Simulation summary

formula, space group, theory, change in cohesive energy on going from DFT to auxiliary-field QMC [eV per atom]
Cs2O2 (caesium peroxide), Immm, AFQMC on cohesion (against r²SCAN), 0.03
tetragonal rutile tin(IV) oxide, -, AFQMC on cohesion (against r²SCAN), 0.04
HgNa2Se2, I4/mmm, AFQMC on cohesion (against r²SCAN), 0.05
Al2SiTe, P-4m2, AFQMC on cohesion (against r²SCAN+rVV10), -0.09
GaBeCuSe3, Cm, AFQMC on cohesion (against r²SCAN), 0.03
Mg2GeSiN4, Pc, AFQMC on cohesion (against r²SCAN), 0.04
Ca2SeBr2, P-3m1, AFQMC on cohesion (against r²SCAN), -0.05
NaCl-type barium monotelluride, -, AFQMC on cohesion (against r²SCAN+rVV10), -0.25
RbSbTe2, R-3m, AFQMC on cohesion (against r²SCAN+rVV10), -0.08
GaInMgSe4, I-4, AFQMC on cohesion (against r²SCAN+rVV10), -0.09
ilmenite silver metaantimonate, R-3, AFQMC on cohesion (against r²SCAN), -0.02
SnGaCuSe4, I-4, AFQMC on cohesion (against r²SCAN+rVV10), -0.12